DFT results

Within r2SCAN+rVV10, Au5 La1 (P6/mmm) is found to have a crystallographic density Dx of 14.99 g/cm³, an E_coh per atom of 4.36 eV per atom and a total DOS at the Fermi energy of 0.41 per eV per atom.
Within PBEsol, Li1 Nd1 O6 Ti2 (Pmc2₁) is found to have a crystallographic density Dx of 5.13 g/cm³.
Cs2 Po6 Tl1 (I4/mmm) was studied in r2SCAN+rVV10, where its crystallographic density Dx equals 7.15 g/cm³, its formation energy ΔEcp relative to the most competing phases equals 46 meV per atom, its E_coh per atom equals 2.54 eV per atom and its total DOS at the Fermi energy equals 0.32 per eV per atom.
Within r2SCAN, Ba1 Cu2 Si2 Sr1 (P3̄m1) is found to have a crystallographic density Dx of 4.74 g/cm³, a formation energy ΔEcp relative to the most competing phases of 56 meV per atom, an E_coh per atom of 3.83 eV per atom and a total DOS at the Fermi energy of 0.79 per eV per atom.
thallous fluoride (Fm3̄m) was studied in r2SCAN+rVV10, where its crystallographic density Dx equals 8.86 g/cm³, its formation energy ΔEcp relative to the most competing phases equals 64 meV per atom and its E_coh per atom equals 3.44 eV per atom. Experiment gives TlF (Pbcm) a cohesive energy of 582 kJ/mol (heats of formation). Experiment gives TlF (orthorhombic, Pbcm) a density of 8.36 g/cm³.
Cd1 Pd2 Zn1 (P4/mmm) was studied in PBEsol, where its crystallographic density Dx equals 10.76 g/cm³ and its total DOS at the Fermi energy equals 0.23 per eV per atom.
Ga1 Nb5 Sn2 (I4/mcm) was studied in r2SCAN, where its crystallographic density Dx equals 8.73 g/cm³, its formation energy ΔEcp relative to the most competing phases equals -20 meV per atom, its E_coh per atom equals 5.50 eV per atom and its total DOS at the Fermi energy equals 0.55 per eV per atom.
Sc1 Tc2 (Fd3̄m) was studied in r2SCAN, where its crystallographic density Dx equals 7.92 g/cm³, its formation energy ΔEcp relative to the most competing phases equals 36 meV per atom and its total DOS at the Fermi energy equals 0.92 per eV per atom.
Na2LiAlF6 (P21/c) was studied in r2SCAN+rVV10, where its crystallographic density Dx equals 3.16 g/cm³, its formation energy ΔEcp relative to the most competing phases equals -5 meV per atom and its E_coh per atom equals 4.77 eV per atom.
Within r2SCAN+rVV10, K1 La1 Te2 (I4₁/amd) is found to have a crystallographic density Dx of 4.83 g/cm³ and an E_coh per atom of 4.22 eV per atom.
Within r2SCAN, double perovskite BaHoCo₂O₅ (P4/mmm) is found to have a crystallographic density Dx of 7.46 g/cm³ and a total DOS at the Fermi energy of 0.39 per eV per atom.
Bi2 Mg2 Na4 Sb3 (P4/nmm) was studied in r2SCAN, where its crystallographic density Dx equals 4.94 g/cm³, its formation energy ΔEcp relative to the most competing phases equals 64 meV per atom, its E_coh per atom equals 2.26 eV per atom and its total DOS at the Fermi energy equals 0.34 per eV per atom.